Simulation summary

HfO2 [Pca21], Sr on Hf's site next to Sr on Hf's site, charge -1, spin 1/2, about C1 symmetry, nucleus: Sr with 8 O at 2.33 to 2.96 Å, part of the defect, 2.33 Å from the atom with the most spin by hybrid DFT (HSE06) (remark: the electron may be partly the host's own) => ⁸⁷Sr QCC (eQV_zz/h) -84.2 MHz, quadrupole asymmetry parameter 0.60, net spin within the atom's Voronoi cell 0.023 electrons, s-orbital spin population in the atom's PAW sphere 0.007 electrons, PAW-sphere p spin population of the atom 0.013 electrons, d-projected spin magnetization within the atom's PAW sphere 0.015 electrons
β-Ga2O3, Sr substituting for Ga, charge +1, spin 1, on the Ga site with 6 O at a mean 2.00 Å, about Cs symmetry, nucleus: Sr with 7 O at 2.25 to 2.87 Å, part of the defect, 2.39 Å from the atom with the most spin by r²SCAN on HSE06 geometries (remark: a lower, rearranged state exists) => ⁸⁷Sr QCC (eQV_zz/h) -81.0 MHz, net spin within the atom's Voronoi cell 0.019 electrons
ordered Hf0.5Zr0.5O2 [#7], Sr substituting for Hf adjacent to Ta substituting for Hf, polar orthorhombic phase, Hf and Zr in alternate (001) planes, charge -2, spin 1/2, about C1 symmetry, nucleus: Sr with 8 O at 2.26 to 3.08 Å, part of the defect, 3.52 Å from the atom with the most spin by r²SCAN on HSE06 geometries (remark: the sign means little, as η is near 1) => ⁸⁷Sr QCC (eQV_zz/h) -46.6 MHz
antiferrodistortive SrTiO3, Co substituting for Ti, charge +1, spin 1, about C1 symmetry, nucleus: Sr with 12 O at 2.66 to 2.87 Å, 3.33 Å from the atom with the most spin, mean of 3 alike by hybrid DFT (HSE06) (remark: a lower, rearranged state exists; some of the distortion may be the host's own) => ⁸⁷Sr QCC (eQV_zz/h) 5.44 MHz, quadrupole asymmetry parameter 0.72, net spin within the atom's Voronoi cell 0.002 electrons, s-orbital spin population in the atom's PAW sphere 0.001 electrons, PAW-sphere p spin population of the atom 0.001 electrons, d-projected spin magnetization within the atom's PAW sphere 0.001 electrons
A-type La2O3, F substituting for O adjacent to Sr substituting for La, charge +1, spin 1/2, on the O site with 6 La at a mean 2.73 Å, about C1 symmetry, nucleus: Sr with 6 O at 2.38 to 2.83 Å and 1 F at 2.82 Å, part of the defect, 2.83 Å from the atom with the most spin by DD-PBE0 on HSE06 geometries (remark: a lower, rearranged state exists) => ⁸⁷Sr QCC (eQV_zz/h) 54.0 MHz, net spin within the atom's Voronoi cell 0.000 electrons